{"formula": "TaCoCuAl", "sg": "F-43m, no. 216", "xc": "r2SCAN+rVV10", "cell volume per atom [Å³/atom]": 13.1}
{"formula": "Sc2Mn3Fe", "sg": "P6_3/mmc, no. 194", "case": "neutral antisite Sc on the Fe sublattice, 36-atom cell, from the pure elements", "xc": "SevenNet-l3i5 (machine-learned potential)", "E_form [eV]": 1.25}
{"formula": "Al3B3As4Sb2", "sg": "P3m1, no. 156", "case": "Te replacing As (site 2 of 4), 1 in 12", "xc": "PET-OMat-S (machine-learned potential)", "substitutional energy [eV]": 0.64}
{"formula": "Pd5Ag", "sg": "Cmmm", "case": "(010) surface, 17.6 Å film", "xc": "GGA-PBEsol", "remark": "doubtful", "density of states within about 0.2 eV of the Fermi energy [states/eV per atom]": 1.484}
{"formula": "ScIrCoGa", "sg": "F-43m", "case": "(110) surface, 12.9 Å film", "xc": "BEEF-vdW", "remark": "doubtful: it includes the strain energy of another functional's geometry", "surface energy σ [J m-2]": 1.72}
{"formula": "Zr2Pd2InSb", "sg": "I-42d, no. 122", "case": "Ir replacing Pd, 1 in 8", "xc": "r2SCAN+rVV10", "remark": "doubtful: it includes the strain energy of another functional's geometry", "substitutional energy [eV]": -0.08}
{"formula": "Bi4STe5", "sg": "Cm, no. 8", "xc": "GFN1-xTB (tight binding)", "cell volume per atom [Å³/atom]": 28.8}
{"formula": "Zr4In2N (001)", "sg": "I4_1/amd, no. 141", "case": "13.8 Å film", "xc": "r2SCAN+D3(BJ)-ATM+SOC", "density of states within about 0.2 eV of the Fermi energy [states/eV per atom]": 0.674}
{"formula": "Ba2AuSb", "sg": "P4/mmm, no. 123", "case": "Sr replacing Ba, 12.5% Sr", "xc": "r²SCAN", "density of states within about 0.4 eV of the Fermi energy [states/eV per atom]": 0.335}
{"formula": "YPt2Zn", "sg": "P4/mmm, no. 123", "xc": "HSE", "density of states within about 0.4 eV of the Fermi energy [states/eV per atom]": 0.196}
{"formula": "CdHgS2 (110)", "sg": "I-42d, no. 122", "case": "8.3 Å film", "xc": "TASK", "CBM depth below vacuum [eV]": 3.87}
{"formula": "ScHf2N3", "sg": "P-3m1", "case": "Zr substituting for Hf, 1 in 8", "xc": "r²SCAN", "density of states within about 0.4 eV of the Fermi energy [states/eV per atom]": 0.263}
{"formula": "NbCoTe2", "sg": "Cmce, no. 64", "case": "free-standing 2D crystal, 2 layers", "xc": "DFT-LDA", "density of states within about 0.2 eV of the Fermi energy [states/eV per atom]": 0.851}
{"formula": "InGa3N4", "sg": "Pmm2", "case": "O substituting for N (next to 2 Ga and 2 In), 1 in 16", "xc": "GGA-PBEsol", "remark": "doubtful", "substitutional energy [eV]": -1.68}
{"formula": "In4Al2B2Sb5As3", "sg": "Imm2, no. 44", "xc": "r2SCAN+rVV10", "theoretical bandgap energy [eV]": 0.00}
{"formula": "ScHfZr6", "sg": "Amm2", "xc": "HISS", "density of states within about 0.4 eV of the Fermi energy [states/eV per atom]": 0.529}
{"formula": "V2RhPt3 (110)", "sg": "Pmm2, no. 25", "case": "4.4 Å film", "xc": "HISS", "work function φ [eV]": 5.02}
{"formula": "Mn3Ga2Al (010)", "sg": "Cmmm, no. 65", "case": "11.4 Å film", "xc": "GGA-PBEsol", "work function φ [eV]": 4.53}
{"formula": "LiSr4Ta3O12", "sg": "Im-3m, no. 229", "xc": "HSE", "theoretical bandgap energy [eV]": 4.43}
{"formula": "WMo3Ru4 (11-20)", "sg": "P-6m2, no. 187", "case": "4.1 Å film", "xc": "HSE", "work function φ [eV]": 3.87}
{"formula": "Co3PtAl4", "sg": "P4/mmm, no. 123", "case": "Si replacing Al, 1 in 16", "xc": "BEEF-vdW", "density of states within about 0.4 eV of the Fermi energy [states/eV per atom]": 0.487}
{"formula": "Pd8Al7Ir", "sg": "P1, no. 1", "case": "middle pair", "xc": "HSE", "density of states within about 0.4 eV of the Fermi energy [states/eV per atom]": 0.307}
{"formula": "Ca3Mg2Ga4", "sg": "C2/m, no. 12", "xc": "N12", "density of states within about 0.4 eV of the Fermi energy [states/eV per atom]": 0.496}
{"formula": "Cu3SbSe4", "sg": "I-42m", "xc": "MS-B86bl", "density of states within about 0.4 eV of the Fermi energy [states/eV per atom]": 0.342}
{"formula": "Na2SiTeO6", "sg": "R3, no. 146", "case": "Ta replacing Te, 1 in 4", "xc": "HSE", "theoretical largest E_g near the Fermi energy [eV]": 4.432, "theoretical energy of the lowest unoccupied state relative to the highest occupied state [eV]": 0.833, "total magnetic moment per cell [μ_B]": 1, "maximum site-projected spin moment [μ_B]": 0.159}
{"formula": "anti-K2NiF4-type K4OBr2 (100)", "case": "7.7 Å film", "xc": "HSEsol+SOC", "theoretical direct band gap [eV]": 2.004}
{"formula": "Rh2AsSb", "sg": "P21/c", "case": "(001) surface, 5.8 Å film", "xc": "HSE", "remark": "doubtful: it includes the strain energy of another functional's geometry", "surface energy σ [J m-2]": 1.60}
{"formula": "Ga6PAs2Sb3", "sg": "Cm", "case": "neutral P-on-Ga antisite (next to 2 As and 2 Sb), 36-atom cell, from the pure elements", "xc": "GAM", "remark": "doubtful: it includes the strain energy of another functional's geometry", "E_form [eV]": 2.09}
{"formula": "Hg2ZnS3 (100)", "sg": "Cmc2_1, no. 36", "case": "12.1 Å film", "xc": "PBEsol+SOC", "CBM depth below vacuum [eV]": 4.75}
{"formula": "trirutile Cr2TeO6 (001)", "case": "9.1 Å film", "xc": "HSE03", "CBM depth below vacuum [eV]": 5.35}
{"formula": "HfN", "sg": "P63/mmc", "case": "(10-10) surface, 10.8 Å film", "xc": "GGA-PBEsol", "density of states within about 0.2 eV of the Fermi energy [states/eV per atom]": 0.376}
{"formula": "Zr3NbSi4C8", "sg": "Pm, no. 6", "case": "P replacing C (site 1 of 8), 1 in 16", "xc": "AM05", "density of states within about 0.4 eV of the Fermi energy [states/eV per atom]": 0.279}